DFT-PBEsol gives a neutral palladium monovacancy (VPd) (site 6 of 7) in BiPd14Pt [#38] (32-site supercell) a density of states within about 0.4 eV of the Fermi energy of 1.478 states/eV per atom.

DFT-HSE06 predicts that germanium-site tin (SnGe) in spinel magnesium orthogermanate (1-in-8 replacement) has a calculated largest gap near E_F of 4.960 eV and a calculated HOMO-LUMO energy gap ΔE_HL of 4.960 eV. Experimentally, Mg2GeO4 (spinel, Fd-3m) has an optical gap of 5.1 eV (film, spectroscopic ellipsometry).

rMS-RPBEl predicts that a (110)-oriented slab of indium phosphide (thickness ~10 Å, Sb replacing the outermost P atoms) has an electron affinity (EA) of 3.8 eV.

LDA+U predicts that Sb substituting for Ge (site 5 of 7) in Ge7C [Imm2] (1 in 28) has a calculated HOMO-LUMO energy gap ΔE_HL of 0.000 eV.

DFT-HSE06 gives the (10-10) AlHf2C MAX phase surface (14.0 Å thick film) a vacuum work function of 3.8 eV.

DFT-PBEsol predicts that Mn6AlGa2B6 [C2/m] has an average volume per atom of 9 Å3/atom.

PBEsol+D3(BJ) gives selenium-site iodine (ISe) in CuKCs4O2Se [#123] (1-in-4 replacement) (remark: doubtful: it includes the strain energy of another functional's geometry) a ΔE_sub of -0.2 eV.

MACE-MPA-0 (machine-learned potential) gives a neutral native germanium interstitial (Ge(i)) in BaGeAs2O8 [#12] (36-atom supercell, elemental reference states) an E_form of 0.6 eV.

PET-OMat-S (machine-learned potential) gives aluminum-site cadmium (CdAl) in Al2GaCu9 [#123] (1-in-8 replacement) a ΔE_sub of 1.1 eV.

TASK predicts that a (100)-oriented slab of ordered W0.5Mo0.5 (thickness ~8 Å, Ru replacing the outermost Mo atoms) has a density of states within about 0.2 eV of the Fermi energy of 0.859 states/eV per atom.

rSCAN predicts that BiSbSTe2 [Cm] has a calculated minimum direct band gap of 0.721 eV.

DFT-PBEsol gives Pd4InGa5 [Cm] a calculated VBM–CBM gap of 0.0 eV.